BN (space group F-43m), C incorporated on the N sublattice paired with Si incorporated on the B sublattice, charge 0, atom: B with 1 C at 1.55 Å and 3 N at 1.56 to 1.59 Å, 1.5 Å from the defect | r²SCAN ΔSCF (remark: such values missed their lab check, which had only other elements) | B 1s core-level shift relative to the perfect crystal -1.08 eV | initial-state contribution to the B 1s core-level shift relative to the perfect crystal -0.96 eV | ΔEB(B 1s) due to final-state effects (vs. the pristine host) -0.12 eV
the aqueous cleavage of the Si-H bond of Si(CH3)3-H (a cluster model of hydrogen-rich SiC or SiCO) by F⁻, 3 further explicit waters, etchant at 1 mol/L, associative path | PBE0-D3(BJ)/SMD//B3LYP-D4 (remark: this method missed its lab check) | complexation free energy at 25 °C (reactant complex minus separated reactants) 26.2 kJ mol⁻¹ | Gibbs energy of activation Δ‡G for TS1 measured from the isolated reactants (formation of the Si-F bond, 25 °C) 109.3 kJ mol⁻¹ | G(first intermediate, adduct) − G(separated reactants) at 25 °C 104.5 kJ mol⁻¹ | ΔG_TS2 relative to the free reactants (Si-H breaking, T = 25 °C) 106.0 kJ mol⁻¹ | ΔG of the second intermediate vs. separated reactants (bond broken, new group bound to the center, 25 °C) 77.9 kJ mol⁻¹ | G(TS3, H transfer) − G(isolated reactants) at 25 °C 90.3 kJ mol⁻¹